r2SCAN predicts that C49-TiSi2(021)/Si(110) interface with interstitial O (incorporated dose: 1.19x10^14 at/cm2) (remark: another sort of site lies lower; an idealized interface; this method failed its lab check) has an electron injection barrier at the contact of 0.37 eV and a Schottky barrier height to p-type material, φBp of 0.41 eV. r2SCAN+rVV10 predicts that SrTiO3(100) [Pm-3m] grown on AgAuF4(100) [I4/mcm] has a work per unit area to separate the interface into two free surfaces of 0.97 J/m^2 and a shortest distance across the interface of 2.32 angstrom. r2SCAN with HSE06 band edges predicts that BiSn on amorphous Al2O3 (remark: a learned potential made the glass; doubtful) has a Schottky barrier to the valence band of 4.204 eV. HSE06 predicts that I-42d CuGaSe2(101) on I-42d MgGeP2(101), fit 2 (remark: this method missed its lab check) has a VBO (CuGaSe2 relative to MgGeP2) of -0.10 eV and a CBO (CuGaSe2 relative to MgGeP2) of -0.81 eV. r2SCAN+rVV10 with HSE06 band edges gives Ba(110) on LaScO3(100) (orthorhombic perovskite structure) a Schottky barrier to the conduction band of 1.27 eV. r2SCAN predicts that an IrSi/β-Ga2O3(001) stack has a γ_int of 0.81 J/m^2. r2SCAN+rVV10 predicts that a W(110)/ZnF2(100) stack (remark: the interface didn't stay intact; this method failed a lab check: a work of adhesion's change between two substrates) has a reversible work per unit area to separate the interface into two free surfaces of 1.72 J/m^2, a W_adh (upper limit 2 × metal surface energy) of 1.72 J/m^2 and a contact angle of 124 degrees. r2SCAN+rVV10 with HSE06 band edges gives GaP(110) [F-43m] with a GaAs(110) [F-43m] overlayer (remark: this method missed its lab check) a CBO (GaAs relative to GaP) of -0.30 eV.